Computed values

With HSE06 hybrid DFT, we obtain for near-interface trivalent silicon (two Si back bonds, one O back bond), Al₂O₃ on Si(001) (0.6 Å into the Si from interface 1, the upper (001) face of Si against Al2O3) (remark: one site in one model; this method failed its lab check) an Et − Ev (0/-1), a-Al₂O₃ of 3.13 eV and a (0/-1) charge transition level below the CBM of amorphous Al₂O₃ of 2.31 eV.
With HSE06 hybrid DFT, we obtain for V_O near the a-Al₂O₃/a-SiO₂ interface (4.7 Å into the amorphous SiO2 from interface 1, at a site bonded to 2 Si) (remark: one site in one model; a metastable level; a lower state of another sort isn't counted; this method missed its lab check) an Et − Ev (+2/+1), a-Al₂O₃ of 3.60 eV, a (+2/+1) charge transition level below the CBM of amorphous Al₂O₃ of 1.84 eV, an Et − Ev (+2/+1), a-SiO₂ of 4.11 eV, a (+2/+1) charge transition level below the CBM of amorphous SiO₂ of 3.36 eV, an Et − Ev (+1/0), a-Al₂O₃ of 0.75 eV and a (+1/0) charge transition level below the CBM of amorphous Al₂O₃ of 4.69 eV.
Calculations on O interstitial near the amorphous Al₂O₃/amorphous InGaZnO₄ interface (3.9 Å into the amorphous InGaZnO4 from interface 1, bonded to 1 Ga + 2 O at charge +2, bonded to 1 Ga + 2 In at charge -2) with HSE06 hybrid DFT (remark: one site in one model; a metastable level; the glass itself may hold the carrier; this method missed its lab check) yield an Et − Ev (-1/-2), a-Al₂O₃ of 1.30 eV and a (-1/-2) charge transition level below the CBM of amorphous Al₂O₃ of 4.14 eV.
With HSE06 hybrid DFT, we obtain for an As vacancy near the interface of Al2O3 on cation-terminated In0.5Ga0.5As(001) (7.9 Å into the In0.5Ga0.5As from interface 2, the lower cation-terminated (001) face of In0.5Ga0.5As against Al2O3, at a site bonded to 2 Ga + 2 In) (remark: one site in one model; one charge is only metastable; this method missed its lab check) an Et − Ev (+3/+1), a-Al₂O₃ of 1.57 eV, a (+3/+1) charge transition level below the CBM of amorphous Al₂O₃ of 3.86 eV, a +2/+1 CTL relative to the In₀.₅Ga₀.₅As VBM of -0.60 eV, a depth of the (+2/+1) level below the In₀.₅Ga₀.₅As conduction band minimum of 1.11 eV, an Et − Ev (+2/+1), a-Al₂O₃ of 1.29 eV and a (+2/+1) charge transition level below the CBM of amorphous Al₂O₃ of 4.15 eV.
Calculations on O interstitial near the amorphous Al₂O₃/amorphous InGa₃Zn₂O₈ interface (2.9 Å into the amorphous Al2O3 from interface 2, bonded to 4 Al at charge +2, bonded to 3 Al at charge -2) with HSE06 hybrid DFT (remark: one site in one model; a metastable level; the glass itself may hold the carrier; this method missed its lab check) yield an Et − Ev (0/-1), a-Al₂O₃ of 1.77 eV, a (0/-1) charge transition level below the CBM of amorphous Al₂O₃ of 3.67 eV, an Et − Ev (-1/-2), a-InGa₃Zn₂O₈ of 1.86 eV, a (-1/-2) charge transition level below the CBM of amorphous InGa₃Zn₂O₈ of 1.00 eV, an Et − Ev (-1/-2), a-Al₂O₃ of 1.54 eV and a (-1/-2) charge transition level below the CBM of amorphous Al₂O₃ of 3.90 eV.
With HSE06 hybrid DFT, we obtain for interstitial H near the interface of amorphous ZrO2 on amorphous Al2O3 (0.6 Å into the amorphous Al2O3 from interface 1, bonded to 1 O at charge +1, bonded to 1 Al + 1 Zr at charge -1) (remark: one site in one model; a metastable level; the H stays a proton, with its electrons on the stack's own atoms; this method missed its lab check) an Et − Ev (0/-1), a-Al₂O₃ of 2.98 eV and a (0/-1) charge transition level below the CBM of amorphous Al₂O₃ of 2.46 eV.